{"formula": "IrLa2Pd", "sg": "Fm-3m", "case": "Fe substitutional on Ir (FeIr), 1-in-8 replacement", "xc": "r2SCAN+rVV10", "remark": "doubtful: the run may have ended in a false, metastable or unconverged electronic or spin state", "substitution energy E_sub [eV]": 2.5}